bare Co(0001), reaction [C6H17N2Si]* + Ru(EtCp)2 → EtCp* + [C6H17N2Si]Ru(EtCp)* (Ru(EtCp)2 = bis(ethylcyclopentadienyl)ruthenium) at a full inhibitor layer of bis(dimethylamino)dimethylsilane (bound by SiMe2(NMe2)2 → SiC6H17N2* + ½ H2; 0.7 per nm²), 1.47 nm² cell, gas at 10 Pa; transition-state theory on r2SCAN+rVV10 (remark: not checked against measurements; from a constrained structure, not a true saddle; with estimated vibrations); log10 of the prefactor of the reaction from the adsorbed state in s⁻¹ (250 °C): 13.1; log10 of the rate constant of the reaction from the adsorbed state in s⁻¹ (250 °C): -5.9
5-atom W nanocluster on the hydroxylated α-Al2O3(0001) surface carrying 15.3 bridging OH per nm², lowest form found, unreacted with the surface; DFT (PBEsol) (remark: the same calculation in r2SCAN+rVV10 missed its lab check; rests on an intact structure that is metastable against reacting with the surface); binding energy per atom against isolated adatoms (positive if bound): 4.35 eV; energy per atom relative to the bulk metal: 3.68 eV; binding energy per atom against free atoms (positive if bound): 5.47 eV; energy to split into adsorbed clusters of 3 and 2 atoms: 7.08 eV